Calculated properties

Formula  Space group  System  Method  Remark  Average DOS within approximately ±0.2 eV of the Fermi level [states/eV per atom]  ⟨v_F⟩ [10⁵ m/s]
GePbCSn  P3m1, no. 156  +3% biaxial strain in the (0001) plane, other dimensions held  PBEsol  doubtful  0.252  3.513